Calculated properties

We ran r²SCAN on Ca2Pt2Cd (space group Immm) (r2SCAN structure, axes a < b < c) and found that its ballistic conductance per area (across the (001) plane) is 0.362 ×10¹⁵ S/m², its ballistic conductance per area (across the (100) plane) is 0.570 ×10¹⁵ S/m², its ballistic conductance per area (across the (010) plane) is 0.538 ×10¹⁵ S/m², its ballistic conductance per area (across the (110) plane) is 0.574 ×10¹⁵ S/m², its ballistic conductance per area (across the (101) plane) is 0.566 ×10¹⁵ S/m² and its ballistic conductance per area (across the (011) plane) is 0.501 ×10¹⁵ S/m².

We ran r2SCAN+rVV10 on rescaled rev-vdW-DF2 geometries on N in place of one Ru atom in the top plane of the Ru(0001) surface (N relaxes off the site) (remark: the same calculation in rev-vdW-DF2 missed its lab check on pure metals; metastable, as the impurity lies lower away from the site) and found that its substitution energy (N taken from gaseous NH3 minus 3/2 H2, Ru returned to solid Ru) is 1.83 eV and its segregation energy (from the like site 4.2 Å deep, negative if this site is favored) is -2.48 eV.

When a beryllium substitutional on silicon in 3C-silicon carbide is calculated with r2SCAN with HSE06 band edges (remark: such peaks were too low in GaN), the emission peak if radiative (hole capture at charge -2) is 1.13 eV.

We ran r2SCAN+rVV10 on the band of the Ge-Cl stretch of Cl bonded to Ge (4 modes per cell) on Cl:Si0.5Ge0.5(100)-2×1 with both atoms of every dimer singly Cl-terminated (1.2 nm² cell) (remark: not checked against measurements; this method's intensities are noisy on Si and Ge, and weak ones by twofold or more; one random arrangement of the alloy) and found that its infrared intensity (per cell, field normal to the surface) is 23 km/mol.

When interstitial Cl in a-InGaZnO4 cooled at a rate of 3 K ps⁻¹ (at a site where it rests at charge -1 as a chloride ion, with Cl bonded to Ga at 2.56 Å, Zn at 2.78 Å, Zn at 2.79 Å, Fermi level at the conduction band minimum, against ½Cl2) is calculated with HISS (remark: a learned potential made the glass; not checked against measurements; one site in one model), the formation energy (charge -1) is -1.11 eV.

When Ni3Bi2Se2 (space group C2/m) (r2SCAN structure, axes c < b < a) is calculated with r2SCAN + Boltzmann transport with a constant mean free path (remark: this method missed its lab check; the bands' parts of the mean Hall coefficient nearly cancel, so unequal scattering could change even its sign), the ordinary weak-field Hall coefficient at 295 K (negative if electron-like) (averaged over directions) is 1.57 ×10⁻¹⁰ m³/C.

We ran r2SCAN ΔSCF on r2SCAN+rVV10 geometries on a Hf atom (bonded to 3 N and 5 C, and to 2 O of the surface) of intact adsorbed HfCp(NMe2)3 on bare (-111) surface of monoclinic ZrO2 (coverage 0.75 per nm²) (remark: its lab check passed, but had no case like this; its calibration, in a metal, may not carry over; less sure for a transition metal in a compound) and found that its core-level Hf 4f7/2 binding energy (from the vacuum level of the adsorbate-free surface, calibrated to one measured line) is 21.11 eV.

When a tungsten substitutional on titanium in cubic strontium titanate (space group #221) (in the growth that favours it most, with chemical potentials relative to the elements of 0 eV for W and -3.6 eV for Ti) is calculated with r2SCAN with HSE06 band edges + a hydrogenic model with r2SCAN's band mass (remark: not checked against measurements), the formation energy with Fermi level at valence band top (charge +1) is -2.69 eV and the formation energy with Fermi level at valence band top (charge 0) is 0.65 eV.

We ran r2SCAN+rVV10 on the reaction Si-O + HCl → Si-Cl + H-O of one molecule with one Si-O bond in SiO2 with an amorphous structure (at one 1.63 Å bond picked for a low transition state, with the attacked Si bonded to 4 O, and the leaving O to 2 Si at an angle of 122° to the bond, before the molecule comes) (remark: a learned potential made the glass) and found that its Bader charge of the attacked Si is 3.25 e and its Bader charge of the leaving O is -1.62 e.

We ran HISS on interstitial W in diamond cubic Si (space group Fd-3m) (net spin 1 μB at charge +1 and 0 μB at charge 0) (remark: such barriers missed their lab check, and real ones can be far lower) and found that its Marcus capture barrier (hole capture at charge 0) is 0.58 eV.

We ran HSE06 on r2SCAN geometries on a Zn atom (bonded to 4 O at 1.92 to 2.02 Å) in amorphous In-Ga-Zn oxide (In:Ga:Zn = 2:1:1) (defect-free, quenched sample 1) (remark: such values missed their lab check; a learned potential made the glass) and found that its quadrupole coupling C_Q of ⁶⁷Zn is -13.4 MHz.

When the reaction CO* → C* + O* on Al-terminated θ-CuAl2(001) precovered with 10.9 O per nm² (1.46 nm² cell) is calculated with harmonic transition-state theory on rev-vdW-DF2 (remark: this method missed its lab check on clean surfaces' barriers; the layer has a lower arrangement that the search missed; the saddle has no imaginary mode on a rigid slab; the surface itself rearranges; the layer rearranges into a higher form than its reference, and a lower one may exist; may include a further rebuilding of the surface; any barrier to entering the layer is left out; the saddle is mainly another motion than the bond's breaking), the log10 of the reaction probability per collision from the gas (300 °C, if the layer doesn't block it) is 0.0.

We ran RPBE on coherently strained Rh on Cu(111) (remark: the same calculation in r2SCAN+rVV10 missed its lab check on wetting) and found that its energy per atom to add monolayer 1 from the unstrained bulk metal (negative if it wets) is 0.31 eV, its energy per atom to add monolayer 2 from the unstrained bulk metal is 0.19 eV, its energy per atom to add monolayer 3 from the unstrained bulk metal is 0.16 eV, its change in surface energy from the first monolayer, against the bulk metal is 0.85 J/m², its binding energy per atom of the first monolayer against free atoms (positive if bound) is 4.67 eV and its energy per atom to bury the first monolayer under the substrate's top layer is -0.07 eV.

When the aqueous cleavage of the Si-N bond of Si(OH)3-NHSiH3 (a cluster model of silicon nitride) by water (helped by F⁻) (3 further explicit waters, etchant at 1 mol/L, direct path with no adduct) is calculated with LC-ωPBE-D3(BJ)/SMD//B3LYP-D4 (remark: this method missed its lab check; ωB97M-V's Si-N barriers are far below those from measured etch rates), the Gibbs energy barrier at 25 °C (largest rise from the reactants or any minimum reached first) is 79.3 kJ/mol and the log10 of the Eyring rate per bond in s⁻¹ (25 °C, 1 mol/L of etchant) is -1.1.

We ran r2SCAN+rVV10//rev-vdW-DF2 on the formation of AlH3* and N(CH3)3* from AlH3(N(CH3)3)* on the Al3Ti(110) surface terminated by Al atoms (remark: this method puts whole depositions too far uphill) and found that its reaction energy (each species adsorbed separately) is -0.08 eV.

We ran DD-PBE0 on HSE06 geometries on a phosphorus substitutional on oxygen in beta-gallium oxide (charge 0, spin 1/2, on the O site with 3 Ga at a mean 1.91 Å, about Cs symmetry, nucleus: O with 4 Ga at 1.85 to 2.18 Å, 2.89 Å from the atom with the most spin) (remark: this charge is never the stable one) and found that its isotropic ¹⁷O hyperfine coupling a is -15.5 MHz, its axial ¹⁷O hyperfine coupling b (A∥ = a + 2b) is -3.70 MHz, its quadrupole coupling eQVzz/h of ¹⁷O is -2.38 MHz and its net spin on the atom (in its Voronoi cell) is 0.021 electrons.

We ran r2SCAN on r2SCAN+rVV10 geometries on a C atom (bonded to 3 H and Si; one of 3 alike) of gaseous ethoxytrimethylsilane (SiMe3(OEt)) (isolated molecule) and found that its Bader charge of C (ground state) is -0.68 e, its Bader charge of C (with the core hole, counting its charge) is -1.38 e and its range of the initial-state C 1s shifts over the like atoms (highest less lowest) is 0.06 eV.

We ran r²SCAN on a cobalt substitutional on titanium in titanium carbide (space group #225) (remark: not checked against measurements) and found that its solution energy (against bulk Co and bulk Ti) is 4.53 eV.

When an O vacancy with added 2 H near the interface of orthorhombic Hf0.5Zr0.5O2(100) on amorphous SiO2 (0.3 Å into the orthorhombic Hf0.5Zr0.5O2 from interface 1) is calculated with r²SCAN (remark: one site in one model; the passivant doesn't stay bonded at the defect; not checked against measurements), the binding energy (positive if bound) relative to 2 free H atoms (Fermi level at the VBM of orthorhombic Hf0.5Zr0.5O2) is 9.02 eV.

When a C atom (bonded to 2 H, N and C) of intact adsorbed BuNH2 on bare Cu(111) (coverage 1.14 per nm²) is calculated with PBEsol ΔSCF on r2SCAN+rVV10 geometries (remark: its lab check passed, but had no case like this; the hole is probably overscreened in this small cell), the core-level C 1s binding energy (from the Fermi level, calibrated to one measured line) is 285.89 eV.

When the gas-phase reaction Zr(OMe)4(OMe2) → Zr(OMe)4 + Me2O is calculated with CCSD(T)//PBE0-D3(BJ) (remark: not checked against measurements), the bond dissociation enthalpy at 298 K is 48.2 kJ/mol.

We ran rev-vdW-DF2 on an atomic P adlayer on Mo/N-terminated β-Mo2N(001) (1.08 nm² cell) (remark: not checked against measurements) and found that its mean formation energy per adsorbate (18.5 per nm², against PH3(g) and H2(g)) is -0.66 eV.

We ran HSE on the ruthenium interstitial in wurtzite gallium nitride (space group #186) (net spin 1 μB at charge +1 and 0 μB at charge 0, in a metastable form at charge +1) (remark: one charge is never the lowest (negative U); the spin is unsure) and found that its transition level above valence band (+1/0) is 2.34 eV and its transition level below conduction band (+1/0) is 0.87 eV.

We ran r2SCAN on r2SCAN+rVV10 geometries on 2H-stacked MoSe2 (P63/mmc) in which niobium substitutes for 4.17% of the molybdenum atoms (impurity density 6.7×10²⁰ cm⁻³) (bulk layered crystal, periodic array of neutral dopants, at the undoped r2SCAN+rVV10 lattice, no spin-orbit coupling) (remark: the same calculation in HSE06 missed its lab check) and found that its optical effective mass along c (undoped host with as many holes in rigid bands) is 1.31 m_e and its optical effective mass perpendicular to c (undoped host with as many holes in rigid bands) is 0.895 m_e.